KAgPaTe3 [Cmcm, orthorhombic]; r2SCAN+rVV10; average Bader volume of K 22.2 Å^3; average Bader volume of Ag 22.6 Å^3; average Bader volume of Pa 23.1 Å^3; average Bader volume of Te 43.3 Å^3